CrNdOSe2 (space group C2/m) by r²SCAN (remark: may be too low, without LO-TO splitting) -> highest phonon frequency 521 cm-1
ordered Mn2Ga0.5Al0.5 (space group P-1) by r²SCAN -> highest phonon frequency 327 cm-1, mean phonon frequency 185 cm-1, Debye temperature of the mean phonon frequency 354 K, widest phonon gap 11 cm-1, zero point energy 34.3 meV/atom, isochoric specific heat at 298 K 0.440 J/(g K)
BaGdO3 (space group Imma) by r²SCAN (remark: has imaginary modes; may be too low, without LO-TO splitting) -> highest phonon frequency 568 cm-1
MgO3Si post-perovskite by r²SCAN -> highest phonon frequency 948 cm-1, highest longitudinal phonon frequency at gamma 948 cm-1, mean phonon frequency 489 cm-1, Debye temperature of the mean phonon frequency 938 K, widest phonon gap 0 cm-1, zero point energy 90.9 meV/atom [experiment: MgO3Si (enstatite, Pbca): Debye temperature 731 K (298 K, from elastic constants, from room-temperature elastic moduli)]
ordered Ba0.5Sr0.5F (space group R-3m) by r²SCAN (remark: may be too low, without LO-TO splitting) -> highest phonon frequency 282 cm-1
Ga2Y (space group P6/mmm) by r²SCAN -> highest phonon frequency 282 cm-1, mean phonon frequency 148 cm-1, Debye temperature of the mean phonon frequency 284 K, widest phonon gap 0 cm-1, zero point energy 27.5 meV/atom, isochoric specific heat at 298 K 0.312 J/(g K)
MnOSe (space group Pnma) by r2SCAN+rVV10 (remark: may be too low, without LO-TO splitting) -> highest phonon frequency 587 cm-1
As4CsF13 (space group I-4) by r²SCAN -> highest phonon frequency 689 cm-1, highest longitudinal phonon frequency at gamma 688 cm-1, mean phonon frequency 256 cm-1, Debye temperature of the mean phonon frequency 491 K, widest phonon gap 196 cm-1, zero point energy 47.6 meV/atom
antifluorite Na2Te by r2SCAN+rVV10 -> highest phonon frequency 207 cm-1, highest longitudinal phonon frequency at gamma 190 cm-1, mean phonon frequency 124 cm-1, Debye temperature of the mean phonon frequency 238 K, widest phonon gap 17 cm-1, zero point energy 23.1 meV/atom
B3BrO9Sr5 (space group C2221) by r²SCAN -> highest phonon frequency 1354 cm-1, highest longitudinal phonon frequency at gamma 1354 cm-1
Ba2O6RuTm (space group Fm-3m) by r²SCAN -> highest phonon frequency 775 cm-1, mean phonon frequency 293 cm-1, Debye temperature of the mean phonon frequency 563 K, widest phonon gap 103 cm-1, zero point energy 54.6 meV/atom, isochoric specific heat at 298 K 0.320 J/(g K)
AgLaOSe (space group P4/nmm) by r²SCAN -> highest phonon frequency 524 cm-1, highest longitudinal phonon frequency at gamma 524 cm-1, mean phonon frequency 173 cm-1, Debye temperature of the mean phonon frequency 332 K, widest phonon gap 66 cm-1, zero point energy 32.1 meV/atom